formula; symmetry; system; functional; remark; result
(101) Pd3P surface; Pnma, no. 62; -; the study of adsorption in HSE06 (starting from r²SCAN's structures); -; "E_ads of OH (HSE06) 0.30 eV; HSE06 ΔE_ads(O) 0.79 eV; HSE06 adsorption energy of O relative to that of OH 0.49 eV"
(001) Ni5Pd3 surface; P4/mmm, no. 123; -; the study of adsorption in HSE06 (starting from r²SCAN's structures); on one of two sides that nearly tie; "E_ads of OH (HSE06) 0.77 eV; HSE06 ΔE_ads(Cl) -0.80 eV; HSE06 adsorption energy of Cl relative to that of OH -1.567 eV"
(010) wolframite-type scandium tantalate surface; -; -; the study of adsorption in HSE06 (starting from r²SCAN's structures); -; E_ads of OH (HSE06) 2.09 eV
K2Ti4O9; C2/m; (001) surface; the study of adsorption in HSE06 (starting from r²SCAN's structures); -; E_ads of OH (HSE06) 2.04 eV
(01-12) 3R-copper scandium oxide surface; -; -; the study of adsorption in HSE06 (starting from r²SCAN's structures); -; E_ads of OH (HSE06) 0.56 eV
(001) SrLaFeO4 surface; P4/nmm, no. 129; -; the study of adsorption in HSE06 (starting from r²SCAN's structures); -; E_ads of OH (HSE06) 1.49 eV
(101) La3SbO7 surface; Cmcm, no. 63; -; the study of adsorption in HSE06 (starting from r²SCAN's structures); -; E_ads of OH (HSE06) 0.52 eV
Tb2Ni2Cd; Cmmm; (010) surface; the study of adsorption in HSE06 (starting from r²SCAN's structures); -; "E_ads of OH (HSE06) -1.76 eV; HSE06 ΔE_ads(Cl) -2.56 eV; HSE06 adsorption energy of Cl relative to that of OH -0.804 eV"
Sr2ZnMoO6; I4/m; (112) surface; the study of adsorption in HSE06 (starting from r²SCAN's structures); -; E_ads of OH (HSE06) 0.61 eV
(0001) NiGeO3 surface; R-3, no. 148; -; the study of adsorption in HSE06 (starting from r²SCAN's structures); -; E_ads of OH (HSE06) 1.40 eV